{"formula": "monoclinic hafnium(IV) oxide", "sg": "P2_1/c, #14", "case": "N–Nb defect pair (N_O–Nb_Hf), charge +1, spin 1/2, on the O site with 3 Hf at a mean 2.08 Å, about C1 symmetry", "xc": "r2SCAN on HSE06 geometries", "remark": "this charge is never the stable one", "net spin on all the Hf atoms [electrons]": -0.01, "net spin on all the N atoms [electrons]": 0.81, "net spin on all the Nb atoms [electrons]": -0.02, "net spin on all the O atoms [electrons]": 0.22}
{"formula": "HfZrO4", "sg": "Pc", "case": "La on Zr's site next to Y on Hf's site, polar orthorhombic phase, Hf and Zr in alternate (001) planes, charge -1, spin 1/2, about C1 symmetry", "xc": "DD-PBE0 on HSE06 geometries", "remark": "this charge is never the stable one", "net spin on all the Hf atoms [electrons]": -0.01, "net spin on all the La atoms [electrons]": 0.03, "net spin on all the O atoms [electrons]": 0.99, "net spin on all the Y atoms [electrons]": 0.00, "net spin on all the Zr atoms [electrons]": -0.02}